r²SCAN ΔSCF run on hafnon (HfSiO4), lanthanum–phosphorus complex (La_Hf–P_Si), charge -2, atom: P with 3 O at 1.57 Å and 1 Si at 2.30 Å, part of the defect (remark: such values missed their lab check, which had only other elements) finished: core-level P 2p binding-energy shift (relative to P on Si's site at charge +1) = -3.18 eV, initial-state part of the P 2p shift (relative to P on Si's site at charge +1) = -2.88 eV, final-state (screening) part of the P 2p shift (relative to P on Si's site at charge +1) = -0.30 eV
HSE06 ΔSCF on r²SCAN geometries run on hexagonal La2O3 (P-3m1), Hf on La's site next to Zr on La's site, charge 0, on the O site with 4 La at 2.37 to 2.45 Å, atom: O with 1 Hf at 2.08 Å, 1 Zr at 2.18 Å and 2 La at 2.48 to 2.49 Å, 2.1 Å from the defect (remark: such values missed their lab check) finished: core-level O 1s binding-energy shift (relative to the same site in the perfect crystal) = 0.29 eV, core-level O 1s binding-energy shift (relative to the mean over O's sites in the perfect crystal) = 0.42 eV
RPBE on r²SCAN+rVV10 geometries run on (001)-oriented polar orthorhombic HfO2 (space group Pca2_1) between short-circuited (110)-oriented molybdenum electrodes, 8 cation planes thick, bcc Mo strained to fit the film, abrupt single-domain model, polarization counted from cubic fluorite (remark: the same calculation in r2SCAN+rVV10 missed its lab check; includes any change in the interface's bonding) finished: change in the electron barrier on polarization switching (pointing away from the electrode minus toward it) = -0.43 eV
HSE06-D3(BJ)//r²SCAN+rVV10 run on InF3(01-12), reaction In(OiPr)3* → In vacancy + In(OiPr)3(g) at a top In atom (originally bonded to 6 F), 1.17 nm² cell (remark: not checked against measurements; a state may be metastable) finished: desorption energy of the etch product = 4.89 eV
DLPNO-CCSD(T)/CBS//B3LYP-D4 plus ωB97M-V/SMD solvation run on the aqueous reaction H2O + SiF3(CH2OH) → CH3OH + SiF3(OH), undissociated molecules at 1 mol/L in pure water, no explicit solvent (remark: checked against only a few measurements) finished: Gibbs energy of reaction at 25 °C = -114.0 kJ/mol
transition-state theory on r²SCAN+rVV10 run on single ruthenium adatom at a close-packed step of Pt(100) (remark: this method missed its lab check on barriers) finished: rate per path of hopping along the step's foot (25 °C) = 0.043 s⁻¹, rate per path of hopping along the step's foot (100 °C) = 29 s⁻¹, rate per path of hopping along the step's foot (250 °C) = 48000 s⁻¹, rate per path of hopping along the step's foot (400 °C) = 2.9e+06 s⁻¹
rev-vdW-DF2 run on NH3(a) + O(a) → NH2(a) + OH(a) on Ni2Al3(10-11) (Al-terminated) (remark: this method missed its lab check) finished: activation barrier from the separately adsorbed reactants = 0.40 eV
r²SCAN on HSE06 geometries run on AlN, scandium–nitrogen complex (Sc_Al–N_i), charge 0, spin 1/2, about Cs symmetry, nucleus: N with 4 Al at 1.87 to 1.91 Å, 3.01 Å from the atom with the most spin, mean of 2 alike (remark: in a test radical the isotropic part was over 25% off the all-electron value) finished: isotropic ¹⁴N hyperfine coupling a = 3.45 MHz, axial ¹⁴N hyperfine coupling b (A∥ = a + 2b) = 0.81 MHz
rev-vdW-DF2//r²SCAN+rVV10 run on InGaZnO4 (amorphous, OH coverage 6.9 nm⁻²), reaction O-H* + SiMe3(NHSiMe3) → O-SiMe3* + SiMe3(NH2) (first ligand exchange), 1.16 nm² cell (remark: not checked against measurements; one patch of a glass that a learned potential made) finished: adsorption energy before reaction (negative if bound) = -1.21 eV, reaction energy (from the separated reactants to the separated products) = -0.68 eV, reaction energy (from the separated reactants to the separated products, at the best site found) = -0.77 eV, reaction energy (from the separated reactants to the adsorbed products, before desorption) = -1.71 eV, desorption energy of the gaseous product = 1.04 eV
r²SCAN+rVV10//rev-vdW-DF2 run on cyclo[CH2CH2CH2CH2CH2] on the Al-terminated (110) surface of D0₂₃ ZrAl3 (remark: the same calculation in rev-vdW-DF2 missed its lab check) finished: adsorption energy (negative if bound) = -0.38 eV, formation energy (against CH4(g) and H2(g)) = 3.55 eV
HSE06 ΔSCF on r²SCAN geometries run on amorphous In-Ga oxide (In:Ga = 1:5), Ga atom (neighbours O at 1.90, 1.91, 1.93 and 1.94 Å; H at 1.71 Å; nearest metal Ga at 2.84 Å; 1.71 Å from the defect) at an O vacancy with one H 2.9 Å away (charge -1; as H on metal; the missing O was bonded to 4 Ga; the metals nearest to the vacant site are Ga at 1.4 Å, Ga at 1.5 Å, Ga at 2.4 Å, Ga at 3.5 Å and Ga at 3.8 Å) (remark: not checked against measurements; a learned potential made the glass; metals trap two of the electrons, and in HSE06 such forms are almost never as stable as charge +1; without the cell's charged background, about 0.2 eV higher per unit of positive charge) finished: core-level Ga 2p binding-energy shift (relative to its element's mean in the defect-free film) = -0.20 eV
r²SCAN-D4/SMD//B3LYP-D4 with 12 explicit outer waters run on formation of [InI2(H2O)4]⁺ from [InI(H2O)5]²⁺ and I⁻ in water with loss of H2O (remark: the same calculation in ωB97M-V/SMD missed its lab check; the method's mean absolute error on like measurements is 2.9 log units) finished: log10 of the binding constant at 25 °C = 0.0
r²SCAN run on N replacing Si near the interface of HfO2 on Si(001), 2.1 Å into the Si from interface 1, the upper (001) face of Si against HfO2 (remark: one site in one model; shallow levels aren't counted; includes a wider rearrangement of the stack; its depth differs with its charge) finished: stable charge with the Fermi level at the VBM of Si = 1 e, stable charge with the Fermi level at the CBM of Si = -1 e
RPBE on r²SCAN geometries run on orthorhombic IrSi (Pnma, no. 62), manganese interstitial (Mn_i) finished: magnetic moment of Mn = 1.93 μB
RPBE run on diffusion of the pair of substitutional Nb and a vacancy on Al sites along the Σ5 (310)[001] symmetric tilt grain boundary in L12 Al3Sc (remark: not checked against measurements) finished: segregation energy from the same defect in bulk Al3Sc (negative if bound) = -2.24 eV
rev-vdW-DF2//r²SCAN+rVV10 run on 0.25 ML O(hcp)/Ru(0001) in the (2×2) phase, reaction Ti(NMe2)4 → Ti(NMe2)3* + NMe2* (dissociative adsorption), 1.01 nm² cell (remark: r2SCAN+rVV10 missed its lab check on barriers; a higher saddle may lie on the way; crowded by its periodic images; other bonds change too; the saddle covers only a later part of the step; the saddle covers only part of the step) finished: reverse barrier = 0.17 eV
PBEsol on rescaled r²SCAN geometries run on tetragonal MoSi2 (I4/mmm, no. 139), free-standing 2 nm diameter [110] nanowire, 106 atoms per repeat, as Mo36Si70 (remark: this method missed its lab check on elements' work functions) finished: work function = 4.37 eV
transition-state theory on PBEsol with r²SCAN+rVV10's prefactor run on isolated Pd adatom at the A-type step (square microfacet) of Al(111) (remark: the same calculation in r2SCAN+rVV10 missed its lab check on barriers; the adatom is metastable, as it's lower once it enters or rearranges the surface) finished: rate per path of descending the step by a hop (25 °C) = 0.0060 s⁻¹, rate per path of descending the step by a hop (100 °C) = 5.3 s⁻¹, rate per path of descending the step by a hop (250 °C) = 12000 s⁻¹, rate per path of descending the step by a hop (400 °C) = 890000 s⁻¹
r²SCAN run on non-crystalline In–Ga–Zn oxide with [In]:[Ga]:[Zn] = 3:2:1, O atom (bonded to 3 In; 1.90 Å from the defect) at interstitial H (charge +1; as a hydroxyl; nearest metals Ga at 2.4 Å, In at 2.5 Å, In at 2.8 Å, In at 2.9 Å and In at 3.0 Å) (remark: such values missed their lab check; a learned potential made the glass) finished: quadrupole coupling C_Q of ¹⁷O = 3.61 MHz, field-gradient asymmetry η = 0.38
LAK ΔSCF on r²SCAN geometries run on non-crystalline In–Ga–Zn oxide with [In]:[Ga]:[Zn] = 2:3:1, Ga atom (with a share of the trapped electrons; neighbours O at 1.87, 1.90 and 1.94 Å; nearest metal Ga at 2.44 Å; 1.76 Å from the defect) at an O vacancy (charge 0; the missing O was bonded to 1 In and 2 Ga; nearest metals Ga at 1.7 Å, Ga at 1.8 Å, In at 2.6 Å, In at 3.2 Å and Zn at 3.5 Å) (remark: not checked against measurements; a learned potential made the glass) finished: core-level Ga 2p binding-energy shift (relative to its element's mean in the defect-free film) = -0.42 eV
r²SCAN run on cubic CdS (F-43m, no. 216), in tension along [100], other stresses relaxed (remark: past the first instability in r2SCAN) finished: lowest phonon frequency (over a small supercell's wavevectors without the translations, negative if imaginary, at 25% tensile strain) = 0.95 THz, lowest phonon frequency (over a small supercell's wavevectors without the translations, negative if imaginary, at 27.5% tensile strain) = 0.92 THz, lowest phonon frequency (over a small supercell's wavevectors without the translations, negative if imaginary, at 30% tensile strain) = 0.90 THz, lowest phonon frequency (over a small supercell's wavevectors without the translations, negative if imaginary, at 45% tensile strain) = -6.22 THz
DD-r²SCAN run on α-quartz SiO2 (P3221, no. 154), sulfur–oxygen complex (S_O–O_i), in its lowest form at each charge (remark: the supercell may bias an open shell's anisotropy; not checked against measurements) finished: slope of the formation energy with tensile biaxial strain in the (001) plane (charge +1, Fermi level at the valence band top) = -149 meV/%, slope of the formation energy with tensile strain under uniaxial stress along [100] (charge +1, Fermi level at the valence band top, minimum over orientations) = -119 meV/%, slope of the formation energy with tensile strain under uniaxial stress along [100] (charge +1, Fermi level at the valence band top, maximum over orientations) = -32 meV/%
r²SCAN on HSE06 geometries run on 4H-SiC (P63mc), Os on Si's site, 4H polytype, charge +2, spin 1, on the quasi-cubic site of Si, about C3v symmetry, nucleus: Si with 4 C at 1.86 to 1.94 Å, 3.11 Å from the atom with the most spin, mean of 3 alike finished: net spin on the atom (in its Voronoi cell) = 0.028 electrons
r²SCAN run on tetragonal Ru2Al3 (I4/mmm, no. 139), vacancy-mediated nickel diffusion, on Ru's site, paired with a vacancy of Ru finished: Bader charge of Ni (in the lowest state) = -1.74 e, magnetic moment of Ni (in the lowest state) = 0 μB, relaxation volume (in the lowest state) = -4.0 Å³, shortest Ni-Al distance (in the lowest state) = 2.49 Å, shortest Ni-Ru distance (in the lowest state) = 2.92 Å